First-principles data

* dissociation of adsorbed CH<sub>2</sub>N into CH<sub>2</sub>* and N* on Al-terminated Al<sub>3</sub>Ti(110): harmonic transition-state theory on r²SCAN+rVV10//rev-vdW-DF2 (remark: the same calculation in rev-vdW-DF2 missed its lab check on barriers) 200 °C forward rate constant, log10(k/s⁻¹) 1.6, 300 °C forward rate constant, log10(k/s⁻¹) 3.6, 400 °C forward rate constant, log10(k/s⁻¹) 5.1, log10 of the site-normalized backward rate constant in s⁻¹ at unit coverages, 300 °C 0.5
* BuPO3H2 adsorbed on bare Ru(0001), molecular adsorbate, areal density 0.63 nm⁻²: r²SCAN+rVV10 shortest bond length between an O atom of the adsorbate and an Ru atom of the surface 2.14 Å, largest Δr(P–O) upon adsorption 0.032 Å, largest Δr(O–H) upon adsorption 0.024 Å, largest Δr(C–H) upon adsorption 0.013 Å
* gas-phase reaction Rh(iPr-amd)(chd) + H2 → RhH(chd) + HiPr-amd, chd: 1,3-cyclohexadiene, iPr-amd: N,N'-diisopropylacetamidinato: ωB97M-V//PBE0-D3(BJ) (remark: not checked against measurements; the saddle lies below the separated products; oxidative addition wasn't searched) ΔH^‡ at 298 K for one step, referenced to isolated reactants 59.1 kJ mol⁻¹, one-step Gibbs free energy barrier at 298 K and 1 bar relative to the separated reactants 99 kJ mol⁻¹, one-step Gibbs free energy barrier at 500 K and 1 bar relative to the separated reactants 127 kJ mol⁻¹, one-step Gibbs free energy barrier at 700 K and 1 bar relative to the separated reactants 155 kJ mol⁻¹
* gas-phase dissociative electron attachment e⁻ + SbH2(SMe) → SbH(SMe) + H⁻: PBE0-D3(BJ)//ωB97X-D3(BJ) (remark: not checked against measurements) E<sub>th</sub> (thermochemical, 0 K) 1.97 eV
* the reaction Rh(C2H4)2* → Rh(C2H4)* + C2H4* on Al/Rh-terminated RhAl(110): r²SCAN+rVV10//rev-vdW-DF2 (remark: this method puts whole depositions too far uphill) reaction energy for separately adsorbed reactants and products 0.01 eV
* gas-phase dissociative electron attachment e⁻ + RuCp(SiH3)(CO) → Ru(SiH3)(CO)⁻ + Cp: B2GP-PLYP-D3(BJ)//ωB97X-D3(BJ) (remark: not checked against measurements; a ground state's spin is unsure) E<sub>th</sub> (thermochemical, 0 K) 2.91 eV
* first transition state in the aqueous cleavage of the Si-C bond of Si(OH)3-CH2SiH3 (a cluster model of SiC or SiCO) by HF, 2 further explicit waters, etchant at 1 mol/L, dissociative path; at this point: Si-C breaks and 2 H transfers: B3LYP-D4/C-PCM length of the Si–C bond to the leaving group 1.964 Å, abs(ν<sub>imag</sub>) 300 1/cm
* HfO<sub>2</sub> in space group Pca2₁ (No. 29), monodomain (001) film at a biaxial strain of +3%, Voigt axes set with 1 on the long axis and 3 on the polarization vector counted from the fluorite structure: r²SCAN (remark: not checked against measurements) piezoelectric stress constant e33 -2.70 C/m2, piezoelectric stress constant e31 -5.03 C/m2, piezoelectric stress constant e32 -2.48 C/m2, piezoelectric stress constant e15 -1.00 C/m2, piezoelectric stress constant e24 0.13 C/m2
* SiMe3(NMe2) adsorbed on bare hexagonal La2O3(0001), molecular adsorbate, areal density 0.83 nm⁻²: r²SCAN+rVV10 shortest bond length between an N atom of the adsorbate and an La atom of the surface 2.90 Å, largest Δr(Si–N) upon adsorption 0.045 Å, largest Δr(C–N) upon adsorption 0.023 Å, largest Δr(Si–C) upon adsorption -0.012 Å
* amorphous InGaZnO4 (cooled at 3 K/ps), O atom (neighbours Ga at 1.88 Å (which has 4 O), Zn at 2.00 Å (3 O), Zn at 2.10 Å (4 O), In at 2.18 Å (5 O); 2.97 Å from the defect) at an O vacancy (charge +2; the missing O was bonded to 1 In, 1 Ga and 2 Zn; nearest metals Zn at 2.2 Å, In at 2.5 Å, Ga at 2.7 Å, Zn at 3.0 Å and In at 3.5 Å): LAK ΔSCF on r²SCAN geometries (remark: not checked against measurements; a learned potential made the glass; includes a lasting rearrangement of the glass; without the cell's charged background, about 0.2 eV higher per unit of positive charge) O 1s chemical shift in binding energy, referenced to the average of all O sites in the defect-free film 0.84 eV
* AlN(0001), with NH2 on three in four of the top Al atoms and NH3 on the rest, after adsorbing 4.0 HF per nm², 1.00 nm² cell: r²SCAN+rVV10 (remark: the polar slab has an unscreened field) VBM of the upper half of the slab vs. vacuum -5.26 eV, conduction band edge of the slab's upper half on the absolute (vacuum) scale -1.06 eV
* O vacancy near the o-Hf<sub>0.5</sub>Zr<sub>0.5</sub>O<sub>2</sub>(100)/a-SiO<sub>2</sub> interface, z = 5.8 Å into a-SiO<sub>2</sub> (z = 0 at interface 2), bonding neighbors: 2 Si: HISS (remark: one site in one model; a metastable level in HSE06; the same calculation in HSE06 missed its lab check) trap level E<sub>t</sub>(+2/+1) referenced to E<sub>V</sub> of orthorhombic Hf<sub>0.5</sub>Zr<sub>0.5</sub>O<sub>2</sub> 1.83 eV, trap level E<sub>t</sub>(+1/0) referenced to E<sub>V</sub> of orthorhombic Hf<sub>0.5</sub>Zr<sub>0.5</sub>O<sub>2</sub> 1.46 eV
* decomposition of adsorbed RhCl(PF<sub>3</sub>) to adsorbed RhCl and adsorbed PF<sub>3</sub> on Rh(111) with 4.0 preadsorbed I atoms per nm², supercell area of 1.01 nm²: rev-vdW-DF2 (remark: this method puts whole depositions too far uphill) reaction energy for separately adsorbed reactants and products -0.17 eV
* cubic gallium(III) phosphide, pair made of a Ga vacancy defect and Ti at the Ga position, lowest-energy structure on the migration pathway: GGA-PBEsol (remark: not checked against measurements) lowest of the three principal elastic dipole components, charge -2, Fermi level pinned to the VBM (positive = lattice dilation) -8.0 eV, middle eigenvalue of the elastic dipole tensor, charge state -2, E<sub>F</sub> at the valence band maximum (positive for lattice expansion) -6.0 eV, maximum principal elastic dipole, charge -2, E<sub>F</sub> − E<sub>VBM</sub> = 0 (positive for expansion) -5.0 eV
* amorphous In-Ga-Zn oxide (In:Ga:Zn = 2:3:1), O atom (bonded to 1 In, 1 Ga and 2 Zn; 3.76 Å from the defect) at interstitial H (charge +1; as a hydroxyl; nearest metals Ga at 2.4 Å, Ga at 2.7 Å, In at 2.7 Å, Zn at 2.8 Å and Ga at 2.9 Å): r²SCAN (remark: such values missed their lab check; a learned potential made the glass) ¹⁷O quadrupole coupling constant (C_Q) 2.87 MHz, EFG asymmetry parameter η 0.80
* 3C-silicon carbide, interstitial Ru: r²SCAN with HSE06 band edges (remark: a lower state may be missing; less sure for a partly filled d or f shell) (+2/+1) charge transition level above the VBM 1.99 eV, (+2/+1) charge transition level below the CBM 0.24 eV